Simulation summary

r2SCAN, of the electrons alone, at long wavelengths predicts that Rb2ZrS4 (Pbca, No. 61) has an optical anisotropy Δn of 0.264 and an index of refraction of 2.100.
r2SCAN+rVV10 predicts that BaRhPbBi (Cmcm) has a volume per atom of 29.3 Å³ per atom.